Simulation summary

| compound | case | theory | remark | result |
|---|---|---|---|---|
| substitutional B on the Si site near the a-SiO₂/a-InGaZnO₄ interface, model 2 | at a depth of 3.0 Å in amorphous SiO₂ from interface 1 | r²SCAN | one site in one model; includes a wider rearrangement of the stack; the same calculation in HSE06 missed its lab check | defect level (0/-1) above EV of a-InGaZnO₄ 0.00 eV |
| an O vacancy with 2 N in place of 2 O beside it near the interface of amorphous Al2O3 on amorphous InGaZnO4 | 6.4 Å into the amorphous InGaZnO4 from interface 1 | r²SCAN | one site in one model; a metastable level in HSE06; the glass itself may hold the carrier; includes a wider rearrangement of the stack; an unsure charge correction; the same calculation in HSE06 missed its lab check | defect level (+3/+2) above EV of a-InGaZnO₄ 1.27 eV |